DFT results

clean Cu(111) surface, tricarbonyl(2,3-dimethylbutadiene)ruthenium adsorbed on a full inhibitor layer of butanethiol (bound by BuSH → C4H9S* + ½ H2; 6.1 per nm²), less one molecule per cell,, slab cell with a surface area of 1.48 nm² by r2SCAN+rVV10 (remark: not checked against measurements) -> adsorption energy of the intact molecule, negative when bound -0.61 eV
CHF<sub>2</sub>⁺ + C<sub>2</sub>F<sub>5</sub> + 2e⁻ fragmentation channel of gas-phase CF<sub>3</sub>CF<sub>2</sub>CHF<sub>2</sub> under electron impact, parent molecule: 1,1,1,2,2,3,3-heptafluoropropane by r2SCAN-D4//ωB97X-D3(BJ) -> thermodynamic threshold energy at 0 K 12.36 eV